{"compound": "CaSiO3 (calcium metasilicate)", "space_group": "C2/m, #12", "method": "DFT (r2SCAN)", "bulk modulus under hydrostatic loading [GPa]": 84.9, "lab value": "CaSiO3 (cubic perovskite, Pm-3m): bulk modulus = 232 GPa (extrapolated to zero pressure, with K' = 4.8, multiple-anvil P-V-T)"}
{"compound": "HfZrIr2Sb2", "space_group": "Pm, #6", "method": "DFT (r2SCAN)", "bulk modulus under hydrostatic loading [GPa]": 166}
{"compound": "Ba8Pt4Sc3O18", "space_group": "Pm-3m, #221", "method": "DFT (r2SCAN)", "bulk modulus under hydrostatic loading [GPa]": 114}
{"compound": "Hg2CdTe3", "space_group": "Cc", "method": "r2SCAN+rVV10", "bulk modulus under hydrostatic loading [GPa]": 42.9}